{"formula": "In7Ni5Ca", "sg": "Imm2", "xc": "r²SCAN", "ε_2^inter(0.5 eV)": 87, "ε_2^inter(0.75 eV)": 57, "ε_2^inter(1 eV)": 44, "ε_2^inter(1.25 eV)": 29, "ε_2^inter(1.5 eV)": 19, "ε_2^inter(2 eV)": 16}
{"formula": "Ba2Pd6CuSi", "sg": "C2/m", "xc": "r²SCAN", "ε_2^inter(0.5 eV)": 25, "ε_2^inter(0.75 eV)": 18, "ε_2^inter(1 eV)": 17, "ε_2^inter(1.25 eV)": 17, "ε_2^inter(1.5 eV)": 20, "ε_2^inter(2 eV)": 19}
{"formula": "Zn3PdSr", "sg": "Cmcm", "xc": "r²SCAN", "ε_2^inter(0.5 eV)": 85, "ε_2^inter(0.75 eV)": 50, "ε_2^inter(1 eV)": 36, "ε_2^inter(1.25 eV)": 32, "ε_2^inter(1.5 eV)": 27, "ε_2^inter(2 eV)": 13}
{"formula": "PtNi3Si4", "sg": "Pm", "xc": "r²SCAN", "ε_2^inter(3 eV)": 13, "ε_2^inter(5 eV)": 13}
{"formula": "Hf6AuSb2", "sg": "P-62m", "xc": "r²SCAN", "ε_2^inter(3 eV)": 13, "ε_2^inter(5 eV)": 9.9}
{"formula": "TiPdAgAl", "sg": "F-43m", "xc": "r²SCAN", "ε_2^inter(3 eV)": 15, "ε_2^inter(5 eV)": 10}
{"formula": "BaPd3As2", "sg": "C2/m", "xc": "r²SCAN", "ε_2^inter(0.5 eV)": 68, "ε_2^inter(0.75 eV)": 45, "ε_2^inter(1 eV)": 36, "ε_2^inter(1.25 eV)": 25, "ε_2^inter(1.5 eV)": 16, "ε_2^inter(2 eV)": 10}
{"formula": "Ir3TiZr2", "sg": "Immm", "xc": "r²SCAN", "ε_2^inter(3 eV)": 20, "ε_2^inter(5 eV)": 16}
{"formula": "VNb2B6", "sg": "P6/mmm", "xc": "r²SCAN", "ε_2^inter(3 eV)": 8.4, "ε_2^inter(5 eV)": 9.4}
{"formula": "Al3Zr2Sc3", "sg": "Immm", "xc": "r²SCAN", "ε_2^inter(0.5 eV)": 50, "ε_2^inter(0.75 eV)": 46, "ε_2^inter(1 eV)": 36, "ε_2^inter(1.25 eV)": 31, "ε_2^inter(1.5 eV)": 28, "ε_2^inter(2 eV)": 22}
{"formula": "ZnAu3Ag4", "sg": "Immm", "xc": "r²SCAN", "ε_2^inter(0.5 eV)": 66, "ε_2^inter(0.75 eV)": 28, "ε_2^inter(1 eV)": 11, "ε_2^inter(1.25 eV)": 6.2, "ε_2^inter(1.5 eV)": 3.6, "ε_2^inter(2 eV)": 1.8}
{"formula": "RhSbO4", "sg": "Cmmm", "xc": "r²SCAN", "ε_2^inter(0.5 eV)": 0.01, "ε_2^inter(0.75 eV)": 0.01, "ε_2^inter(1 eV)": 0.02, "ε_2^inter(1.25 eV)": 0.06, "ε_2^inter(1.5 eV)": 0.39, "ε_2^inter(2 eV)": 1.2}
{"formula": "magnesium germanide", "sg": "P4/nmm", "xc": "r²SCAN", "ε_2^inter(0.5 eV)": 3.6, "ε_2^inter(0.75 eV)": 2.2, "ε_2^inter(1 eV)": 1.5, "ε_2^inter(1.25 eV)": 2.7, "ε_2^inter(1.5 eV)": 4.8, "ε_2^inter(2 eV)": 23}
{"formula": "Sr2NiAu", "sg": "Amm2", "xc": "r²SCAN", "ε_2^inter(0.5 eV)": 20, "ε_2^inter(0.75 eV)": 26, "ε_2^inter(1 eV)": 18, "ε_2^inter(1.25 eV)": 18, "ε_2^inter(1.5 eV)": 17, "ε_2^inter(2 eV)": 14}
{"formula": "Ga2ZnCoLa", "sg": "P4/mmm", "xc": "r²SCAN", "ε_2^inter(0.5 eV)": 35, "ε_2^inter(0.75 eV)": 36, "ε_2^inter(1 eV)": 28, "ε_2^inter(1.25 eV)": 26, "ε_2^inter(1.5 eV)": 22, "ε_2^inter(2 eV)": 19}
{"formula": "CuMg15", "sg": "P-6m2", "xc": "r²SCAN", "ε_2^inter(0.5 eV)": 29, "ε_2^inter(0.75 eV)": 66, "ε_2^inter(1 eV)": 141, "ε_2^inter(1.25 eV)": 63, "ε_2^inter(1.5 eV)": 29, "ε_2^inter(2 eV)": 9.0}